Calculated properties

bare Ir(111), ordered monolayer of the thiol C6H5F9S (R-SH → RS* + ½ H2, R = 1H,1H,2H,2H-perfluorohexyl), 2.24 molecules per nm², 1 per cell | optB88-vdW on rev-vdW-DF2 geometries (remark: not checked against measurements; noisy by about 0.05 eV) | WF of the uncoated surface: 5.78 eV